r²SCAN gives Sr2Al2SiO7 [P-421m] an enthalpy of formation of -3.30 eV/atom. Measurements on it find a formation enthalpy of -941.83 kcal/mol (298 K).
r²SCAN predicts that Ta4MnFe [P4/nmm] has an enthalpy of formation of 0.00 eV/atom.
r²SCAN gives SrCa2In2N4 [P21/m] an enthalpy of formation of -0.68 eV/atom.
r²SCAN gives Mn2O3 [Pnma] an enthalpy of formation of -2.00 eV/atom. As measured, Mn2O3 (Sc2O3 type, Ia-3) has a formation enthalpy of -957 kJ/mol, or -1.98 eV/atom (298 K).
r2SCAN+U gives Mo3Fe4O14 [P42/mnm, no. 136] an enthalpy of formation of -1.79 eV/atom.
r2SCAN+rVV10 predicts that Bi3Cu [R-3m, no. 166] has an enthalpy of formation of 0.18 eV/atom.
r2SCAN+rVV10 predicts that WIrAu2Se6 [P-1, no. 2] has an enthalpy of formation of -0.30 eV/atom.
r²SCAN gives AlN9 [Pm-3m, no. 221] an enthalpy of formation of 0.26 eV/atom.
r2SCAN+rVV10 gives SnAl2As2 [R-3m, no. 166] an enthalpy of formation of -0.14 eV/atom.
r2SCAN+U predicts that Fe2O3 [C2/m] has an enthalpy of formation of -1.66 eV/atom. As measured, Fe2O3 (α, R-3c) has a formation enthalpy of -1.708 eV/atom (298 K).
r2SCAN+rVV10 predicts that Al2SeF4 [P2/m, no. 10] has an enthalpy of formation of -3.17 eV/atom.
r2SCAN+rVV10 predicts that SnAl2O5 [Pnna, no. 52] has an enthalpy of formation of -2.68 eV/atom.